Computed values

| crystal | symmetry | system | functional | remark | result |
|---|---|---|---|---|---|
| β-Si3N4 | P63/m | In on Si's site | r2SCAN with HSE06 band edges | an unsure finite-size correction; the carriers may be the host's own; a charge may not be stable; the host's gap may be too narrow; this method missed its lab check | transition level (-1/-3) above E_v 5.45 eV; transition level (-1/-3) below E_c 0.32 eV |
| cobalt at the Σ13 (320) symmetric tilt boundary about the [001] axis in fcc copper | - | solute in place of Cu, solute density per area 1.45 nm⁻² | LDA | the solute's site lies off the boundary plane | m_Co, magnetic moment of the Co solute 1.44 μ_B |